{"formula": "PmMgAg2", "sg": "R-3m, #166", "xc": "r2SCAN", "volume [Å³/atom]": 22.1}
{"formula": "CuNi2S4", "sg": "Fd-3m", "xc": "PBE", "volume [Å³/atom]": 15.8}
{"formula": "TiNiAl", "sg": "Cmcm, #63", "xc": "r2SCAN", "bulk modulus [GPa]": 149}
{"formula": "CsVCl3", "sg": "P63/mmc, #194", "case": "transition: Néel", "xc": "r2SCAN+rVV10 fit to orders, mean field", "mean-field Néel temperature by the fit to orders [K]": 696}